1. NbCo2Ni intermetallic in P4/mmm: r²SCAN (remark: without LO-TO splitting) highest phonon wavenumber at q = 0 (without LO–TO splitting) 273 cm^-1
2. InGaBP3 in P3m1, -1% biaxial strain in the (0001) plane: GGA-PBEsol strain-induced change in total energy 2.247 meV per atom, average in-plane stress (tensile positive) -1.784 GPa
3. manganese aluminum germanide Mn4Al3Ge in P4/mmm: GGA-PBEsol (remark: without LO-TO splitting) highest phonon wavenumber at q = 0 (without LO–TO splitting) 350 cm^-1
4. TiMnPt2 intermetallic in I4/mmm: DFT-LDA D(E) averaged from about 0.4 eV below to about 0.4 eV above EF 0.836 states/eV per atom, spin polarization ratio near the Fermi energy -34.42 %, largest atomic spin magnetic moment 3.150 μ_B
5. barium calcium telluride Ba3CaTe4 in Cmmm, -2% biaxial strain in the (001) plane: GGA-PBEsol strain-induced change in total energy 6.435 meV per atom, average in-plane stress (tensile positive) -1.357 GPa
6. Hf2WAg intermetallic in P4/mmm: r2SCAN-L cell volume per atom 19 Å3/atom
7. TaSiP2 in Amm2: HSE lowest optical phonon frequency at Γ (imaginary shown as negative) 137.4 cm^-1
8. Ti3Si4C7 in R3m, +2% biaxial strain in the (10-10) plane: r²SCAN lowest optical phonon frequency at Γ (imaginary shown as negative) 50.83 cm^-1, one-third of the trace of the high-frequency dielectric tensor 11.17, isotropically averaged refractive index n(λ → ∞) 3.343